DFT results

r2SCAN+rVV10 shifted to the HSE06 gap gives Na2GeSe3 (space group P21/c) a calculated onset above band gap of 0.09 eV, an onset of direct absorption at 10 per μm of 3.21 eV, a direct absorption at 589 nm of 0.00 per μm and an efficiency of an ideal solar cell 0.5 μm thick by direct absorption of 7.4 %.
r2SCAN+U shifted to the HSE06 gap gives K₅UO₅ (space group C2/m) a calculated onset above band gap of 1.76 eV, an onset of direct absorption at 10 per μm of 4.98 eV, a direct absorption at 589 nm of 0.00 per μm and an efficiency of an ideal solar cell 0.5 μm thick by direct absorption of 0.7 %.
r2SCAN shifted to the HSE06 gap predicts that PmTb₄N₅ (space group I4/m) (remark: 4f levels left out) has a calculated onset above band gap of 0.28 eV, an onset of direct absorption at 10 per μm of 1.13 eV, a direct absorption at 589 nm of 22 per μm and an efficiency of an ideal solar cell 0.5 μm thick by direct absorption of 20.1 %.
r2SCAN shifted to the HSE06 gap gives Li₂CdUS₄ (space group P2/m) a calculated onset above band gap of 0.34 eV, an onset of direct absorption at 10 per μm of 2.91 eV, a direct absorption at 589 nm of 0.00 per μm and an efficiency of an ideal solar cell 0.5 μm thick by direct absorption of 9.0 %.
r2SCAN+U shifted to the HSE06 gap predicts that double perovskite Sr₂MnUO₆ has a calculated onset above band gap of 0.72 eV, an onset of direct absorption at 10 per μm of 3.23 eV, a direct absorption at 589 nm of 0.00 per μm and an efficiency of an ideal solar cell 0.5 μm thick by direct absorption of 4.4 %.
r2SCAN+U shifted to the HSE06 gap gives AgMn(SO₄)₂ (space group C2/m) a calculated onset above band gap of 0.05 eV, an onset of direct absorption at 10 per μm of 1.94 eV, a direct absorption at 589 nm of 27 per μm and an efficiency of an ideal solar cell 0.5 μm thick by direct absorption of 25.1 %.
r2SCAN shifted to the HSE06 gap predicts that RbMn₅S₈ (space group P1) has a calculated onset above band gap of 0.18 eV, an onset of direct absorption at 10 per μm of 1.47 eV, a direct absorption at 589 nm of 26 per μm and an efficiency of an ideal solar cell 0.5 μm thick by direct absorption of 27.2 %.
r2SCAN shifted to the HSE06 gap + spin-orbit coupling predicts that KPbSb (space group P6₃mc) has a calculated onset above band gap of 0.01 eV, an onset of direct absorption at 10 per μm of 1.24 eV, a direct absorption at 589 nm of 28 per μm and an efficiency of an ideal solar cell 0.5 μm thick by direct absorption of 6.6 %.
r2SCAN shifted to the HSE06 gap + spin-orbit coupling gives BaSr₂CaTe₄ (space group P2/m) a calculated onset above band gap of 0.67 eV, an onset of direct absorption at 10 per μm of 3.14 eV, a direct absorption at 589 nm of 0.022 per μm and an efficiency of an ideal solar cell 0.5 μm thick by direct absorption of 7.5 %.
r2SCAN+rVV10 shifted to the HSE06 gap gives CeAg₃Br₇ (space group Cm) a calculated onset above band gap of 0.08 eV, an onset of direct absorption at 10 per μm of 1.50 eV, a direct absorption at 589 nm of 13 per μm and an efficiency of an ideal solar cell 0.5 μm thick by direct absorption of 30.5 %.
r2SCAN+rVV10 shifted to the HSE06 gap gives MnScInSe3 (space group P21/m) a calculated onset above band gap of 0.72 eV, an onset of direct absorption at 10 per μm of 2.47 eV, a direct absorption at 589 nm of 1.4 per μm and an efficiency of an ideal solar cell 0.5 μm thick by direct absorption of 12.8 %.
r2SCAN shifted to the HSE06 gap predicts that Ba₂TiTaS₆ (space group R3̄m) has a calculated onset above band gap of 0.40 eV, an onset of direct absorption at 10 per μm of 0.98 eV, a direct absorption at 589 nm of 18 per μm and an efficiency of an ideal solar cell 0.5 μm thick by direct absorption of 13.0 %.
r2SCAN shifted to the HSE06 gap gives RbHfTiN₃ (space group Cmcm) a calculated onset above band gap of 0.03 eV, an onset of direct absorption at 10 per μm of 3.07 eV, a direct absorption at 589 nm of 3.0 per μm and an efficiency of an ideal solar cell 0.5 μm thick by direct absorption of 21.6 %.
r2SCAN+rVV10 shifted to the HSE06 gap gives Rb₂TlVSe₄ (space group I4̄2m) a calculated onset above band gap of 0.14 eV, an onset of direct absorption at 10 per μm of 2.52 eV, a direct absorption at 589 nm of 0.00 per μm and an efficiency of an ideal solar cell 0.5 μm thick by direct absorption of 14.2 %.
r2SCAN+rVV10 shifted to the HSE06 gap predicts that Al₂AmSe₄ (space group Cccm) has a calculated onset above band gap of 0.17 eV, an onset of direct absorption at 10 per μm of 2.79 eV, a direct absorption at 589 nm of 0.00 per μm and an efficiency of an ideal solar cell 0.5 μm thick by direct absorption of 13.7 %.
r2SCAN shifted to the HSE06 gap predicts that LaErS₃ (space group Pnma) (remark: 4f levels left out) has a calculated onset above band gap of 0.89 eV, an onset of direct absorption at 10 per μm of 3.52 eV, a direct absorption at 589 nm of 0.21 per μm and an efficiency of an ideal solar cell 0.5 μm thick by direct absorption of 10.1 %.
r2SCAN+rVV10 shifted to the HSE06 gap predicts that C3H3Br2Cu2N3 (space group P63mc) has a calculated onset above band gap of 0.04 eV, an onset of direct absorption at 10 per μm of 2.41 eV, a direct absorption at 589 nm of 4.3 per μm and an efficiency of an ideal solar cell 0.5 μm thick by direct absorption of 21.5 %.
r2SCAN+rVV10 shifted to the HSE06 gap predicts that Ba₂As (space group Cmc2₁) has a calculated onset above band gap of 0.20 eV, an onset of direct absorption at 10 per μm of 1.07 eV, a direct absorption at 589 nm of 23 per μm and an efficiency of an ideal solar cell 0.5 μm thick by direct absorption of 9.5 %.
r2SCAN+U shifted to the HSE06 gap gives barium cobaltate (space group Cmcm) a calculated onset above band gap of 0.45 eV, an onset of direct absorption at 10 per μm of 3.07 eV, a direct absorption at 589 nm of 0.00 per μm and an efficiency of an ideal solar cell 0.5 μm thick by direct absorption of 7.8 %.
r2SCAN+rVV10 shifted to the HSE06 gap gives AgCuAl₂Te₄ (space group I4̄) a calculated onset above band gap of 0.12 eV, an onset of direct absorption at 10 per μm of 2.90 eV, a direct absorption at 589 nm of 0.00 per μm and an efficiency of an ideal solar cell 0.5 μm thick by direct absorption of 16.9 %.
r2SCAN+rVV10 shifted to the HSE06 gap gives K2NiVSe4 (space group Fddd) a calculated onset above band gap of 0.26 eV, an onset of direct absorption at 10 per μm of 1.86 eV, a direct absorption at 589 nm of 20 per μm and an efficiency of an ideal solar cell 0.5 μm thick by direct absorption of 21.8 %.
r2SCAN+rVV10 shifted to the HSE06 gap predicts that Ba₅Hf₄S₁₃ (space group I4/mmm) has a calculated onset above band gap of 0.63 eV, an onset of direct absorption at 10 per μm of 2.54 eV, a direct absorption at 589 nm of 1.6 per μm and an efficiency of an ideal solar cell 0.5 μm thick by direct absorption of 15.3 %.
r2SCAN shifted to the HSE06 gap predicts that Re₃HS₄ (space group C2/m) has a calculated onset above band gap of 0.46 eV, an onset of direct absorption at 10 per μm of 2.85 eV, a direct absorption at 589 nm of 0.00 per μm and an efficiency of an ideal solar cell 0.5 μm thick by direct absorption of 11.0 %.
r2SCAN+rVV10 shifted to the HSE06 gap predicts that K₂CaMgSb₂ (space group P4̄m2) has a calculated onset above band gap of 0.07 eV, an onset of direct absorption at 10 per μm of 2.69 eV, a direct absorption at 589 nm of 1.3 per μm and an efficiency of an ideal solar cell 0.5 μm thick by direct absorption of 20.3 %.
r2SCAN shifted to the HSE06 gap predicts that Na₅RuO₅ (space group C2/m) has a calculated onset above band gap of 1.05 eV, an onset of direct absorption at 10 per μm of 2.87 eV, a direct absorption at 589 nm of 0.083 per μm and an efficiency of an ideal solar cell 0.5 μm thick by direct absorption of 8.7 %.
r2SCAN+rVV10 shifted to the HSE06 gap gives Tl₄CeBi₃S₈ (space group R3̄m) a calculated onset above band gap of 0.00 eV, an onset of direct absorption at 10 per μm of 1.15 eV, a direct absorption at 589 nm of 0.87 per μm and an efficiency of an ideal solar cell 0.5 μm thick by direct absorption of 27.7 %.
r2SCAN+rVV10 shifted to the HSE06 gap predicts that Hg₃PuSe₂Cl₆ (space group C2/m) has a calculated onset above band gap of 0.39 eV, an onset of direct absorption at 10 per μm of 3.79 eV, a direct absorption at 589 nm of 0.011 per μm and an efficiency of an ideal solar cell 0.5 μm thick by direct absorption of 12.2 %.
r2SCAN+rVV10 shifted to the HSE06 gap gives C₁₉H₁₄N₂O₄ (space group P1̄) a calculated onset above band gap of 0.08 eV, an onset of direct absorption at 10 per μm of 2.38 eV, a direct absorption at 589 nm of 0.00 per μm and an efficiency of an ideal solar cell 0.5 μm thick by direct absorption of 17.0 %.
r2SCAN+rVV10 shifted to the HSE06 gap gives Na₃Y₂PuTe₆ (space group C2/m) a calculated onset above band gap of 0.38 eV, an onset of direct absorption at 10 per μm of 3.07 eV, a direct absorption at 589 nm of 0.50 per μm and an efficiency of an ideal solar cell 0.5 μm thick by direct absorption of 14.9 %.
r2SCAN+rVV10 shifted to the HSE06 gap predicts that Rb₂LiVS₄ (space group Fddd) has a calculated onset above band gap of 0.16 eV, an onset of direct absorption at 10 per μm of 3.19 eV, a direct absorption at 589 nm of 0.00 per μm and an efficiency of an ideal solar cell 0.5 μm thick by direct absorption of 8.6 %.
r2SCAN+U shifted to the HSE06 gap gives GdCrIrO₆ (space group P3̄1c) a calculated onset above band gap of 0.42 eV, an onset of direct absorption at 10 per μm of 1.37 eV, a direct absorption at 589 nm of 29 per μm and an efficiency of an ideal solar cell 0.5 μm thick by direct absorption of 20.8 %.
r2SCAN+rVV10 shifted to the HSE06 gap gives La₃N₂Cl₃ (space group Cmcm) a calculated onset above band gap of 0.60 eV, an onset of direct absorption at 10 per μm of 4.03 eV, a direct absorption at 589 nm of 0.00 per μm and an efficiency of an ideal solar cell 0.5 μm thick by direct absorption of 3.7 %.